harmonic transition-state theory on RPBE//rev-vdW-DF2 run on elementary step *Mo(CH3C(CH2)(CH3)N)((CH3)3CN) → *Mo((CH3)3CN) + *CH3C(CH2)(CH3)N over Mo(111) finished: log10(k_f/s⁻¹) at 200 °C = -0.3, log10(k_f/s⁻¹) at 300 °C = 2.0, log10(k_f/s⁻¹) at 400 °C = 3.6, log10 of the reverse rate constant in s⁻¹ at 300 °C, per site at unit coverages = 8.3
harmonic transition-state theory on optB88-vdW//rev-vdW-DF2 run on the reaction HCHO* → CH2* + O* on Ru(0001) (remark: the same calculation in rev-vdW-DF2 missed its lab check on barriers) finished: log10(k_f/s⁻¹) at 200 °C = 5.2, log10(k_f/s⁻¹) at 300 °C = 6.7, log10(k_f/s⁻¹) at 400 °C = 7.7, log10 of the reverse rate constant in s⁻¹ at 300 °C, per site at unit coverages = -3.6, base-10 logarithm of the reactive sticking coefficient at 300 °C = -0.1